formula  space group  case  functional  electron affinity [eV]
SrO2 (strontium peroxide)  Immm  (100) slab, 6.3 Å thick  HSE06  0.89
hexagonal TbH3O3  -  (0001) slab, 8.8 Å thick  r2SCAN  1.85